Computed values

At the PBE+U level, Ca2ScMnO5 (space group Ima2, no. 46) shows an enthalpy of formation of -3.1 eV per atom.
According to DFT-PBE, Sr2HfTiO6 (space group Fm-3m) (+2.4% biaxial strain in the (001) plane, other dimensions held) has a ⟨σ∥⟩ (tension positive) of 8.473 GPa.